{"formula": "hafnium zirconium niobium nitride (HfZr2Nb2N5)", "sg": "No. 160", "case": "-0.5% uniaxial strain along [0001]", "xc": "DFT-r2SCAN", "density of electronic states g(E) within roughly 0.2 eV on either side of the Fermi level [states/eV per atom]": 0.341, "E_strained − E_unstrained [meV atom⁻¹]": 0.283, "σ_uniaxial (tensile > 0) [GPa]": -1.434}
{"formula": "GaPb intermetallic", "sg": "No. 12", "case": "on the lattice of AlPb", "xc": "PBE+D3", "density of electronic states g(E) within roughly 0.2 eV on either side of the Fermi level [states/eV per atom]": 0.411, "average Fermi velocity [10⁵ m/s]": 11.13}
{"formula": "barium indium vanadium oxide (Ba2InVO6)", "sg": "No. 123", "case": "on the lattice of Ba2InNbO6", "xc": "DFT-PBEsol", "density of electronic states g(E) within roughly 0.2 eV on either side of the Fermi level [states/eV per atom]": 0.105}
{"formula": "MoNiP", "sg": "P-62m", "case": "on the lattice of MnNiP", "xc": "DFT (LDA)", "density of electronic states g(E) within roughly 0.2 eV on either side of the Fermi level [states/eV per atom]": 0.701}
{"formula": "TaWCN", "sg": "Pmm2", "xc": "DFT-PBEsol", "density of electronic states g(E) within roughly 0.2 eV on either side of the Fermi level [states/eV per atom]": 0.088}
{"formula": "I1 N1 Na2", "sg": "No. 187", "xc": "r²SCAN+D4", "density of electronic states g(E) within roughly 0.2 eV on either side of the Fermi level [states/eV per atom]": 0.330}
{"formula": "Ga-I", "case": "+1.6% uniaxial strain along [010]", "xc": "DFT-PBEsol", "density of electronic states g(E) within roughly 0.2 eV on either side of the Fermi level [states/eV per atom]": 0.200, "E_strained − E_unstrained [meV atom⁻¹]": 1.782, "σ_uniaxial (tensile > 0) [GPa]": 1.822}
{"formula": "vanadium bismuth antimonide (V3BiSb)", "sg": "No. 166", "xc": "DFT (LDA)", "density of electronic states g(E) within roughly 0.2 eV on either side of the Fermi level [states/eV per atom]": 1.066}
{"formula": "tantalum titanium carbide (TaTi2C3)", "sg": "No. 71", "case": "+2.25% shear strain between [001] and [100]", "xc": "vdW-DF", "density of electronic states g(E) within roughly 0.2 eV on either side of the Fermi level [states/eV per atom]": 0.275}
{"formula": "molybdenum arsenide (MoAs)", "sg": "No. 109", "case": "+0.5% biaxial strain in the (001) plane", "xc": "DFT-PBEsol", "density of electronic states g(E) within roughly 0.2 eV on either side of the Fermi level [states/eV per atom]": 0.700, "average Fermi velocity [10⁵ m/s]": 3.472, "E_strained − E_unstrained [meV atom⁻¹]": 0.783, "⟨σ_∥⟩ (tension positive) [GPa]": 1.614}
{"formula": "TiCoNi2Al2 intermetallic", "sg": "No. 156", "xc": "DFT-r2SCAN", "density of electronic states g(E) within roughly 0.2 eV on either side of the Fermi level [states/eV per atom]": 0.746}
{"formula": "AuAg3 intermetallic", "sg": "No. 166", "xc": "DFT-PBE", "density of electronic states g(E) within roughly 0.2 eV on either side of the Fermi level [states/eV per atom]": 0.266, "average Fermi velocity [10⁵ m/s]": 13.42}